r²SCAN run on an O vacancy with added 2 F near the interface of amorphous HfO2 on amorphous In2O3, 1.0 Å into the amorphous HfO2 from interface 1 (remark: one site in one model; a lower structure may be missing; not checked against measurements) finished: binding energy relative to 2 separated F interstitials 5.1 Å deep in amorphous HfO₂ (positive for binding), with the Fermi level at the a-In₂O₃ VBM = 3.54 eV, F binding energy, positive when bound, referenced to 2 separate F_i 5.1 Å into a-HfO₂, EF at mid-gap of a-In₂O₃ = 3.54 eV, Eb (positive = bound) vs. 2 isolated interstitial F atoms 5.1 Å into a-HfO₂, EF at the CBM of a-In₂O₃ = 3.54 eV